## K6AlO3 (P-1)
r2SCAN, for the best-conducting or the mean polarisation results
energy of the lowest plasmon for the best-conducting or the mean polarisation: 2.44 eV

## wurtzite gallium(III) phosphide, temperature: 300, bands: hse06, carriers: holes, doping: 19
strained cells' levels (r2SCAN, without spin-orbit coupling) results
holes' deformation potential: 2.7 eV

## Ta$_{3}$V$_{2}$Ir$_{5}$Ge$_{5}$ (#119)
r²SCAN results
formation energy: -0.6 eV per atom

## TlVCl6 (C2/c)
HSE results
calculated band gap: 1.7 eV